Simulation summary

When F hopping between interstitial positions in W in Pm-3n, No. 223 is calculated with r²SCAN (remark: not checked against measurements), the 3D migration energy barrier Em without zero-point correction is 0.59 eV and the ZPE-corrected migration barrier for 3D diffusion is 0.58 eV.

We ran r2SCAN+rVV10 on rev-vdW-DF2 geometries on an ordered monolayer of the thiol C8H18S (R-SH → RS* + H*, R = octyl, H* on a surface anion) on clean anatase TiO2(101) surface (remark: not checked against measurements; a small difference, which magnifies errors; at one density or more, protons moved, so the layer isn't quite the equation's product) and found that its grafting energy per additional molecule between grafting densities of 2.58 and 3.45 nm⁻² (negative = favourable) is -1.3 eV and its grafting energy per additional molecule between grafting densities of 3.45 and 5.17 nm⁻² (negative = favourable) is -1.6 eV.